anatase TiO2 (I41/amd) doped with Ta on 6.25% of the Ti sites (1.8×10²¹ cm⁻³), neutral dopants in a periodic supercell, undoped r2SCAN lattice parameters, without SOC | TASK on r²SCAN geometries (remark: not checked against measurements) | number of delocalised electrons contributed per dopant 1
a-InGaZnO (In:Ga:Zn = 2:3:1), In atom (with a share of the trapped electrons; neighbours O at 2.18, 2.25, 2.25, 2.37 and 2.42 Å; nearest metal Ga at 2.65 Å; 5.7 Å from the defect) at interstitial H (charge -1; as a hydroxyl; nearest metals Ga at 2.3 Å, Ga at 2.4 Å, In at 2.7 Å, In at 2.8 Å and In at 3.0 Å) | r²SCAN (remark: not checked against measurements; a learned potential made the glass; metals trap two of the electrons, and in HSE06 such forms are almost never as stable as charge +1; includes a lasting rearrangement of the glass; without the cell's charged background, about 0.2 eV higher per unit of positive charge; with the core hole its sign may differ) | initial-state contribution to the In 1s binding energy shift from the average over In atoms in the defect-free film 0.38 eV | initial-state In 1s core-level shift (CLS) from the same atom's binding energy in the pristine structure 0.34 eV
Sc at the Σ9 (114)[1-10] symmetric tilt grain boundary in bcc Mo, substituting for Mo, 1.19 solute atoms per nm² | PBEsol + Landauer transport (remark: the same calculation in r2SCAN missed its lab check on pure metals' clean boundaries; may not be converged) | ΔRA relative to the clean boundary 0.005 fΩ m² | resistance–area product (RA) 0.844 fΩ m² | mean electron reflection probability 51.7 % | Landauer conductance per unit cross-sectional area 0.6128 ×10¹⁵ S/m²
Si vacancy near the SiO2/SiC (4H) interface on the polar faces, structure model 3, site bonded to 3 C + 1 O, 0.6 Å into 4H-SiC from interface 1 on its Si face (0001) against SiO2 | HISS (remark: one site in one model; a metastable level in HSE06; includes a wider rearrangement of the stack; the same calculation in HSE06 missed its lab check) | thermodynamic charge-state transition energy (-1/-2) measured from the valence band top of 4H-SiC 2.46 eV
HfZrO4 (Pc, no. 7), Al(Hf)–Y(Zr) pair, defect with net charge -2 in the polar orthorhombic polymorph, (001) planes occupied alternately by hafnium and zirconium | r²SCAN (remark: such values missed their lab check, which had only other elements) | Zr 3d binding energy shift relative to defect-free bulk in the initial-state approximation (single atom 3.5 Å from the defect centre) -0.56 eV | Zr 3d binding energy shift relative to defect-free bulk in the initial-state approximation (single atom 4.6 Å from the defect centre) -0.30 eV
TaSi2 (P6222), C40 structure, in shear on (0001) along [01-10], other stresses relaxed | RPBE | shear force per unit deformed area at 18.5% shear strain 18.8 GPa | shear force per unit deformed area at 19.2% shear strain 18.8 GPa | shear force per unit deformed area at 20.1% shear strain 18.2 GPa | shear force per unit deformed area at 21% shear strain 17.7 GPa
bare TiN(111), ending in Ti, recoil ejection of N from the surface, single recoil event of 9.892 eV, N knocked outward at 0° to the surface normal, starting 1.14 Å below the highest atom, 6 N-Ti bonds to the substrate, 0.93 nm² supercell at 0 K | r²SCAN molecular dynamics | surface-normal KE of N (t = 38.97 fs) 2.24 eV | surface-normal KE of N (t = 47.83 fs) 1.44 eV | surface-normal KE of N (t = 61.23 fs) 0.92 eV | surface-normal KE of N (t = 77.44 fs) 0.66 eV
4H-SiC, defect pair of carbon on the silicon site and a vanadium-for-silicon substitution, 4H polytype, charge 0, spin 1/2, on the quasi-cubic site of Si and the quasi-cubic site of Si, about C1 symmetry, nucleus: Si with 4 C at 1.87 to 1.89 Å, 3.15 Å from the atom with the most spin | HSE (remark: the isotropic part lacks core polarization) | isotropic ²⁹Si hyperfine parameter A_iso -23.0 MHz | ²⁹Si anisotropic hyperfine parameter b (with A∥ = a + 2b) -1.84 MHz
MgAl2O4 spinel, point defect W(Mg), chemical potentials referenced to the elemental phases | HSE (remark: a hybrid suits this metal reservoir poorly; not checked against measurements) | formation energy for EF in the middle of the band gap 6.23 eV | ground-state defect charge for EF − EV = Eg/2 2 e | E_form at the VBM (q = +4) -5.07 eV | E_form at the VBM (q = +3) -3.29 eV | E_form at the VBM (q = +2) -0.95 eV | E_form at the VBM (q = +1) 3.45 eV
polar orthorhombic (Pca21) ZrO2 with Ca on 6.25% of the cation sites and Mo on 6.25% of the cation sites, stress-free, one quasi-random Zr28Ca2Mo2O64 cell, uniform polarization reversal with oxygen crossing the cation planes, through Pbcm | r²SCAN+rVV10 | average relative displacement of anions and cations on polarization reversal 0.714 angstrom | path-averaged dynamical charge of the anion -2.00 e
F_i near the a-SiO2/a-InGaZnO4 interface, in a-InGaZnO4, 1.7 Å from interface 2, nearest neighbours 1 Ga + 1 Zn (q = +1) and 1 In + 1 Zn (q = -1) | HSE (remark: one site in one model; the glass itself may hold the carrier; includes a wider rearrangement of the stack; involves a charge at which the stack's own anions bond to each other; the defect moves or rebonds away from this site; its depth differs with its charge; this method missed its lab check; includes rebonding) | configuration-coordinate difference ΔQ between the +1 and -1 charge states 19.5 amu^½ Å
GaN, As(N)–Sc(Ga) pair, charge +2, spin 1, about Cs symmetry, nucleus: Ga with 3 N at 1.89 to 1.91 Å and 1 As at 2.39 Å, 2.39 Å from the atom with the most spin | PBEsol on HSE06 geometries (remark: the isotropic part lacks core polarization) | Fermi contact term for ⁶⁹Ga -30.2 MHz | axial hyperfine coupling constant b of ⁶⁹Ga (with A∥ = a + 2b) 10.4 MHz
tetragonal TiO2 (P42/mnm, no. 136), rutile-type, pulled along [001] with all other stress components at zero | r²SCAN (remark: past the first instability in r2SCAN) | true tensile stress at 30% strain 51.3 GPa | true tensile stress at 32.5% strain 52.0 GPa | true tensile stress at 35% strain 52.2 GPa | true tensile stress at 37.5% strain 52.2 GPa | true tensile stress at 40% strain 51.8 GPa | true tensile stress at 42.5% strain 51.2 GPa
ferroelectric LiNbO3 (R3c, no. 161), point defect Au(Nb) | HSE (remark: spin-orbit coupling matters here, and is left out; less sure for a partly filled d or f shell; a charge may not be stable; the host's gap is unsure) | trap level Et − Ev (2−/3−) 3.39 eV | trap depth Ec − Et (2−/3−) 1.74 eV | trap level Et − Ev (3−/4−) 3.53 eV | trap depth Ec − Et (3−/4−) 1.60 eV
the reaction Ir(MeCp)(chd)* + O* → Ir(cyclo[C(CH2)CHCHCHCH])(chd)* + OH* on Ir(100), chd: 1,3-cyclohexadiene | RPBE//rev-vdW-DF2 (remark: this method puts whole depositions too far uphill; an adsorbate's ring lies on the surface, and has nearly left its metal) | ΔE of reaction with adsorbates at infinite separation -1.01 eV
alpha-Al2O3 (R-3c, no. 167), vanadium in an interstitial position, in the lowest-energy configuration along its migration path | HSE (remark: the supercell may bias an open shell's anisotropy; not checked against measurements) | minimum principal component of the elastic dipole tensor, charge state +2, Fermi level at the valence band maximum (positive for expansion) 11.7 eV | elastic dipole P_mid (intermediate eigenvalue, positive for outward expansion of the crystal), charge +2, EF = VBM 11.7 eV | elastic dipole tensor, max. principal value (q = +2, EF at VBM, > 0 for expansion) 42.0 eV
the reaction Rh(CH2CHCHCH2)(Cp)* → Rh(cyclo[CCHCHCHCH])(CH2CHCHCH2)* + H* on Rh(111) precovered with 10.2 O per nm², 1.57 nm² cell | harmonic transition-state theory on rev-vdW-DF2 (remark: this method missed its lab check on clean surfaces' barriers; an adsorbate's ring lies on the surface, and has nearly left its metal; only an estimate, as no saddle converged; may be too fast, as any rise to the separated fragments isn't counted) | log₁₀ of the forward rate constant kf (s⁻¹) at 200 °C 6.1 | log₁₀ of the forward rate constant kf (s⁻¹) at 300 °C 7.4 | log₁₀ of the forward rate constant kf (s⁻¹) at 400 °C 8.3
layered hexagonal (held flat) AlN with Sr on 8.33% of the cation sites and Ti on 8.33% of the cation sites, stress-free, one quasi-random Al40Sr4Ti4N48 cell | r²SCAN+rVV10 (remark: not checked against measurements) | total energy difference with respect to the wurtzite phase 263.2 meV per formula unit
the reaction Al(CH3)2Cl* → Al(CH3)Cl* + CH3* on Al-terminated RuAl(100) precovered with 1.9 dmbd per nm², 1.61 nm² cell, dmbd: 2,3-dimethylbutadiene | rev-vdW-DF2 (remark: this method missed its lab check on clean surfaces' barriers; the clean surface's cell may differ in width) | change in apparent activation energy relative to the clean surface, both measured from the gas phase 0.11 eV
free-standing (010) slab of monoclinic (P21/c) ZrO2 with 6 cation layers, double-sided H2O adsorption, 2 per side per 27 Å² cell | r²SCAN+rVV10 (remark: not checked against measurements) | mean metal–ligand bond distance ⟨d⟩ in metal layer 1 numbered from the surface and averaged over the two faces 2.145 angstrom | mean metal–ligand bond distance ⟨d⟩ in metal layer 2 numbered from the surface and averaged over the two faces 2.146 angstrom | mean metal–ligand bond distance ⟨d⟩ in metal layer 3 numbered from the surface and averaged over the two faces 2.144 angstrom
Pb-doped 3C-SiC (F-43m, 7.6×10²⁰ cm⁻³, 1.56% of C sites substituted), neutral dopants in a periodic supercell, undoped r2SCAN lattice parameters, without SOC | HSE06 on r²SCAN geometries (remark: not checked against measurements) | calculated mean energy of the second-lowest Pb p level in the gap (above the valence band edge) 1.28 eV | calculated bottom of the second-lowest Pb p level in the gap (above the valence band edge) 1.18 eV | calculated top of the second-lowest Pb p level in the gap (above the valence band edge) 1.42 eV | filling of the second-lowest Pb p level in the gap 100 % | share on Pb of the second-lowest Pb p level in the gap 31 %
one In adatom on freestanding perfect 1H-MoS2 monolayer with the in-plane lattice expanded by 2% biaxially | r²SCAN+rVV10 (remark: this method missed its lab check) | E_sheet + E_free atom − E_sheet+atom at the most stable site 1.72 eV | ΔETS for atom permeation, referenced to the gas-phase atom 3.86 eV | ΔE at the most stable site vs. bulk In 0.92 eV | saddle-point energy for In permeation through the sheet, relative to bulk In 6.51 eV
exchange reaction IrHF5(g) + AlH3(g) → IrH2F4(g) + AlH2F(g) | ωB97X-D3(BJ) (remark: a species has a lower, rearranged form) | d(Ir–H) of the new bond in the first product 1.54 angstrom | Mayer bond order of the new Ir-H bond in the first product 0.81 | Hirshfeld charge of Ir in the first product 0.66 e
cubic Si (Fd-3m, no. 227), (111) cleavage through a layer of substitutional P on Si sites, Γ_P = 3.9 nm⁻² (1 per 2 primitive 2D cells), cell charge q = 0, cleaved between atomic planes spaced by 2.36 Å | r²SCAN | tensile stress across the cleavage plane when rigidly opened by 2.2 Å 1.86 GPa